formula; case; method; remark; initial-state O 1s core-level shift (CLS) from the mean O binding energy in the defect-free film [eV]; initial-state O 1s core-level binding energy shift relative to the same atom in the defect-free structure [eV]
low-density a-InGaZnO4 model with ρ = 5.53 g·cm⁻³; "O atom (bonded to 1 Ga and 2 Zn; 2.83 Å from the defect) at an O vacancy holding one H (charge +1; as H on metal; the missing O was bonded to 1 Ga and 2 Zn; nearest metals Zn at 2.1 Å, Ga at 2.2 Å, Zn at 2.5 Å, Zn at 3.3 Å and Ga at 3.8 Å)"; r2SCAN; "not checked against measurements; a learned potential made the glass; includes a lasting rearrangement of the glass; without the cell's charged background, about 0.2 eV higher per unit of positive charge; with the core hole its sign may differ"; -0.45; 0.15